DFT results

At the PBEsol level, wurtzite zinc(II) sulfide (initially wurtzite) shows a total energy with respect to the P63mc structure (form 1) of 2.18 meV/atom.

According to WC, 3C-carborundum (space group F4̄3m, no. 216) (remark: doubtful: it includes the strain energy of another functional's geometry) has a total energy with respect to the P63mc structure (form 1) of 0.64 meV/atom.